DFT results

According to r2SCAN, ruthenium substituting for cobalt (Ru_Co) (next to 6 Co, 2 Ni and 4 Rh) in Co2 Ni1 Rh1 (space group Pmm2, No. 25) (x_Ru = 25%) has a density of states within about 0.4 eV of the Fermi energy of 0.928 states/eV per atom, a spin polarization P close to the Fermi level of -38.40 %, a cell spin magnetic moment of 10.01 Bohr magnetons and a highest spin moment of any atom of 2.111 Bohr magnetons.
At the PBE level, Ti2TaPd3Ge3 (space group Amm2) shows a density of states within about 0.4 eV of the Fermi energy of 0.625 states/eV per atom.
At the revPBE level, scandium substituting for niobium (Sc_Nb) in Co4 Nb1 Ti1 (space group F-43m, No. 216) (on 1 of 4 sublattice sites) shows a density of states within about 0.4 eV of the Fermi energy of 1.405 states/eV per atom.
According to LDA, Ge3Sn (space group P-4m2) has a density of states within about 0.4 eV of the Fermi energy of 0.073 states/eV per atom.
According to PBEsol, gold substituting for rhodium (Au_Rh) in Ga1 Li2 Rh1 (space group F-43m, No. 216) (on 1 of 8 sublattice sites) has a density of states within about 0.4 eV of the Fermi energy of 0.350 states/eV per atom.
According to PBE, boron substituting for silicon (B_Si) in ordered Ge0.5SiSn0.5C (space group Cm, No. 8) (on 1 of 10 sublattice sites) has a density of states within about 0.4 eV of the Fermi energy of 0.190 states/eV per atom.
According to WC, La1 Th1 Zn1 (space group Ima2, No. 46) has a density of states within about 0.4 eV of the Fermi energy of 1.212 states/eV per atom.
According to PBE, Co1 Cu2 Ni5 (space group Pm, No. 6) has a density of states within about 0.4 eV of the Fermi energy of 1.195 states/eV per atom, a spin polarization P close to the Fermi level of -59.21 % and a highest spin moment of any atom of 1.649 Bohr magnetons.
At the PBEsol level, Ge2 Pd12 Si3 Zr1 (space group P-6, No. 174) shows a density of states within about 0.4 eV of the Fermi energy of 0.233 states/eV per atom.
According to PBEsol, sulfur substituting for carbon (S_C) (next to 4 Nb and 2 Sc) in B1 C1 Nb2 Sc2 (space group Cm, No. 8) (on 1 of 4 sublattice sites) has a density of states within about 0.4 eV of the Fermi energy of 0.605 states/eV per atom.
At the PBE level, Mo1 Nb1 S2 Se2 (space group P-6m2, No. 187) shows a density of states within about 0.4 eV of the Fermi energy of 0.425 states/eV per atom.
According to AM05, Au substituting for Al in TaAl3 (space group Pm-3m) (1 in 24) has a density of states within about 0.4 eV of the Fermi energy of 0.562 states/eV per atom.